Crystal  Symmetry  Case  Functional  Remark  Result
Li2PbSnO4  P-6m2  -  PBEsol  -  density of states within about 0.2 eV of the Fermi level 0.150 states/eV per atom
MoCrPt6  P4/mmm  -  r²SCAN  -  density of states within about 0.2 eV of the Fermi level 0.774 states/eV per atom; spin polarisation near the Fermi level 48.31 %; largest spin moment on one atom 3.543 μB
La3ZrIr2Rh2  P4mm  -  r²SCAN  -  density of states within about 0.2 eV of the Fermi level 0.559 states/eV per atom
Pt4GeTe5  R-3m  +1.2% biaxial strain parallel to (11-20)  HISS  -  density of states within about 0.2 eV of the Fermi level 0.383 states/eV per atom
MgLa2NiIn  P4/mmm  +4.5% shear strain between [110] and [001]  PBEsol+SOC  -  density of states within about 0.2 eV of the Fermi level 0.832 states/eV per atom; energy relative to the unstrained cell 3.778 meV/atom; shear stress 0.988 GPa
Mn2CoInN  P4/mmm  -  LDA  -  density of states within about 0.2 eV of the Fermi level 0.980 states/eV per atom; spin polarisation near the Fermi level -4.44 %; largest spin moment on one atom 1.252 μB
TiMn2Fe5  I4/mmm  at 10 GPa  r²SCAN  doubtful  density of states within about 0.2 eV of the Fermi level 0.738 states/eV per atom; spin polarisation near the Fermi level 9.02 %; largest spin moment on one atom 2.575 μB; orbital moment of the most magnetic element 0.047 μB
MgLaIrGe2  I-4m2  uniaxial [001] strain of +2.4%  r²SCAN  -  density of states within about 0.2 eV of the Fermi level 0.430 states/eV per atom; energy relative to the unstrained cell 4.743 meV/atom; uniaxial stress, positive in tension 3.151 GPa
UReB3  P63/mmc  +1.2% biaxial strain parallel to (0001)  mBEEF  -  density of states within about 0.2 eV of the Fermi level 0.728 states/eV per atom; energy relative to the unstrained cell 6.470 meV/atom; mean in-plane stress, positive in tension 7.619 GPa
SnSb3  R-3m  -  revTPSS  -  density of states within about 0.2 eV of the Fermi level 0.350 states/eV per atom
CsCl-type PdAl  -  +1% strain along [111], no Poisson relaxation  rMS-RPBEl  -  density of states within about 0.2 eV of the Fermi level 0.314 states/eV per atom; mean Fermi velocity 10.54 10⁵ m/s; energy relative to the unstrained cell 1.200 meV/atom; uniaxial stress, positive in tension 2.763 GPa
Lu2AlSi2  Immm  -  PBEsol  -  density of states within about 0.2 eV of the Fermi level 0.446 states/eV per atom
TiNbCo5Pt  Pmm2  -  r²SCAN  doubtful: the cells may be in different spin or electronic states, so their differences needn't come from the stated change  density of states within about 0.2 eV of the Fermi level 0.698 states/eV per atom
CoAl2  Fm-3m  -  r²SCAN  -  density of states within about 0.2 eV of the Fermi level 0.604 states/eV per atom; mean Fermi velocity 5.881 10⁵ m/s; shear modulus (Hill average) 55.31 GPa; Young's modulus (Hill average) 144.9 GPa; elastic constant C11 207.8 GPa; elastic constant C12 86.32 GPa
Ca4AgSnN2  Amm2  -  LDA  -  density of states within about 0.2 eV of the Fermi level 0.278 states/eV per atom
InTe2  P-3m1  (10-10) biaxial strain, ε_∥ = +1%, ε_⊥ = 0  PBEsol  -  density of states within about 0.2 eV of the Fermi level 0.559 states/eV per atom; mean Fermi velocity 7.804 10⁵ m/s; energy relative to the unstrained cell 2.157 meV/atom; mean in-plane stress, positive in tension 1.103 GPa